reaction Ti(cyclo[CCHCHCHCH])(N(CH3)2)3* → Ti(N(CH3)2)3* + cyclo[CCHCHCHCH]* on Si/Ti-terminated C54-TiSi2(131) (axes a < b < c); optB88-vdW//rev-vdW-DF2 (remark: this method puts whole depositions too far uphill; an adsorbate's ring lies on the surface, and has nearly left its metal); reaction energy (each species adsorbed separately) -1.93 eV
fluorinated (110)-oriented rutile SnO$_2$ with a surface fluorine concentration of 9.3 atoms nm⁻², reaction Sn* + 4 F* + 2 Si(CH3)3(OCH3)(g) → Sn vacancy + SnF2(OCH3)2(g) + 2 SiF(CH3)3(g) at a top Sn atom (originally bonded to 5 O and 1 F), 1.29 nm^2 surface supercell; ωB97M-V//r2SCAN+rVV10 (remark: r2SCAN+rVV10 missed its lab check on which materials etch; sensitive to the slab's thickness); overall reaction energy per atom removed 5.42 eV